Calculated properties

At the PBEsol at r²SCAN's lattice level, interstitial Fe next to interstitial H in diamond cubic Si (Fd-3m) (charge +1, Cs symmetry, local vibrational mode: the 2nd highest of 2, mainly a stretch of Si-H) shows a harmonic wavenumber (64-site cell, one k-point) of 1291 cm-1.